First-principles data

Calculations on TcH2 (P6_3mc, hexagonal) with r²SCAN yield a formation enthalpy of 0.21 eV atom⁻¹.
Calculations on SrAsBr (P2_1/m, monoclinic) with r²SCAN+rVV10 yield a formation enthalpy of -1.70 eV atom⁻¹.
Calculations on SrOsRhP2 (P3_221, trigonal) with r²SCAN yield a formation enthalpy of -0.92 eV atom⁻¹.
Calculations on SnClF (tin(II) chloride fluoride) (Aem2, orthorhombic) with r²SCAN yield a formation enthalpy of -1.78 eV atom⁻¹.
With r²SCAN+rVV10, we obtain for Cs2HgI2F2 (I4/mmm, tetragonal) a formation enthalpy of -1.83 eV atom⁻¹.
Calculations on Ca2Pd2Cd (Immm, orthorhombic) with r²SCAN yield a formation enthalpy of -0.68 eV atom⁻¹.
With r²SCAN+rVV10, we obtain for KTa3S6 (P-62m, hexagonal) a formation enthalpy of -1.37 eV atom⁻¹.
Calculations on Li3PdSi (R3m, rhombohedral) with GGA-PBEsol yield a formation enthalpy of -0.49 eV atom⁻¹.
Calculations on AcTc4Sn2 (Cmmm, orthorhombic) with r²SCAN yield a formation enthalpy of -0.25 eV atom⁻¹.
With r²SCAN, we obtain for KTe (P63/mmc) a formation enthalpy of -1.02 eV atom⁻¹.
Calculations on Lu2IrPd (I4/mmm, tetragonal) with r²SCAN yield a formation enthalpy of -1.02 eV atom⁻¹.
With r²SCAN, we obtain for La4Ac2O6Te3 (I4/mmm, tetragonal) a formation enthalpy of -3.29 eV atom⁻¹.
With r²SCAN, we obtain for InTa(PO4)2 (P2_1/c, monoclinic) a formation enthalpy of -2.45 eV atom⁻¹.
Calculations on Sr3BiBr3 (Pm-3m, cubic) with r²SCAN yield a formation enthalpy of -1.96 eV atom⁻¹.
With GGA-PBE, we obtain for PbHgSiSe4 (I-4, tetragonal) a formation enthalpy of -0.38 eV atom⁻¹.
With r²SCAN, we obtain for Rb2W4O13 (Pbcm, orthorhombic) a formation enthalpy of -2.38 eV atom⁻¹.
With r²SCAN+rVV10, we obtain for Sc4Ru3Cl2 (I4/mmm, tetragonal) a formation enthalpy of -1.07 eV atom⁻¹.
With r²SCAN+rVV10, we obtain for Rb2HfSe3 (C2/c, monoclinic) a formation enthalpy of -1.57 eV atom⁻¹.
Calculations on TcAl3B8 (Fmmm) with r²SCAN yield a formation enthalpy of -0.10 eV atom⁻¹.
Calculations on RbTaO3 (rubidium tantalate) (R3m, rhombohedral) with GGA-PBEsol yield a formation enthalpy of -2.66 eV atom⁻¹.
With r²SCAN+rVV10, we obtain for Li4UO5 (I4/m, tetragonal) a formation enthalpy of -2.73 eV atom⁻¹. Measurements on it find a formation enthalpy of -2639.4 kJ/mol, or -2.7356 eV/atom (298.15 K, solution calorimetry).
With r²SCAN, we obtain for Na11Hg2Cd2 (P-3m1, trigonal) a formation enthalpy of -0.09 eV atom⁻¹.
With HSE, we obtain for Cs2Cd(SeO3)2 (R-3m, rhombohedral) a formation enthalpy of -1.27 eV atom⁻¹.
With r²SCAN+rVV10, we obtain for Na3AlF6 (sodium hexafluoroaluminate) (Pa-3, cubic) (ISPIN = 1) a formation enthalpy of -3.36 eV atom⁻¹. In the lab, Na3AlF6 (P21/c) shows a formation enthalpy of -3305.4 kJ/mol (298 K).